Simulation summary

When the initial uptake of AsH3 with no inhibitor on dimerized Si(100) (2×1) with one Si-H bond on every dimer atom vs. a-SiO2 with [OH] = 4.1 nm⁻² (precursor pressure at the surface 10 Pa) is calculated with transition-state theory on optB88-vdW//r2SCAN+rVV10 (no better than guessing on published processes) (remark: r2SCAN+rVV10 missed its lab check on sticking probabilities; first steps on ideal surfaces, not a film's selectivity; one patch of a glass that a learned potential made; the limits are for a further step that takes 1 s or no time; the slab has a lower form; this approach missed its lab check on selectivity), the lower bound on log10 of the uptake rate on hydrogen-terminated silicon relative to SiO2 at 400 °C is 1.8, the lower bound on log10 of the uptake rate on hydrogen-terminated silicon relative to SiO2 at 500 °C is 1.4, the lower bound on log10 of the uptake rate on hydrogen-terminated silicon relative to SiO2 at 600 °C is 0.7, the upper limit on the base-10 logarithm of the ratio of precursor uptake rates on hydrogen-passivated silicon versus SiO2 at 400 °C is 3.8, the upper limit on the base-10 logarithm of the ratio of precursor uptake rates on hydrogen-passivated silicon versus SiO2 at 500 °C is 3.1 and the upper limit on the base-10 logarithm of the ratio of precursor uptake rates on hydrogen-passivated silicon versus SiO2 at 600 °C is 2.2.